Computed values

Calculations on an O atom (bonded to 1 In and 2 Ga; 3.94 Å from the defect) at interstitial H (charge -1; as H on metal; nearest metals Ga at 1.5 Å, Ga at 1.7 Å, Ga at 2.9 Å, In at 3.0 Å and In at 3.3 Å) in In-Ga-O in the amorphous phase (In:Ga at. ratio 1:1) with HSE06 on r²SCAN geometries (remark: such values missed their lab check; a learned potential made the glass; usually not the lowest form at this charge; the sign means little, as η is near 1) yield a ¹⁷O QCC (C_Q) of -5.41 MHz.

With r²SCAN, we obtain for a N interstitial defect in ordered In0.5Al0.5P (space group P-4m2, #115) (remark: the spin is unsure; a lower state may be missing) an unpaired electron number in the q = +1 state of 2, an unpaired electron number in the q = 0 state of 1, an unpaired electron number in the q = -1 state of 0.0, a N local moment for q = +1 (PAW sphere) of 0.64 μ_B and a N local moment for q = 0 (PAW sphere) of 0.09 μ_B.

Calculations on an O atom (bonded to 3 In; 3.17 Å from the defect) at an O vacancy (charge 0; the missing O was bonded to 3 In; nearest metals In at 1.6 Å, In at 1.7 Å, In at 2.0 Å and In at 3.8 Å) in In-Zn-O in the amorphous phase (In:Zn at. ratio 5:1) with r²SCAN (remark: not checked against measurements; a learned potential made the glass; with the core hole its sign may differ) yield a ΔEB(O 1s, initial state) with respect to the pristine-film O average of 0.27 eV and an O 1s binding energy shift without final-state effects, relative to the same atom in the absence of the defect of 0.27 eV.

Calculations on the aqueous cleavage of the Ge-Ge bond of Ge(OGeH3)2(GeH3)-GeH3 (a cluster model of germanium under its native oxide) by water (3 additional explicit water molecules, pure water, associative mechanism) with PBE0-D3(BJ)/SMD//B3LYP-D4 (remark: this method missed its lab check; in ωB97M-V/SMD it lies below a neighboring minimum, so is no barrier from that side) yield a Gibbs free energy of the first transition state (Ge-O bond formation and 2 H transfers) relative to the separated reactants at 25 °C of 94.7 kJ mol⁻¹ and a ΔG(separated reactants → H-transfer TS3) at 25 °C of 109.9 kJ mol⁻¹.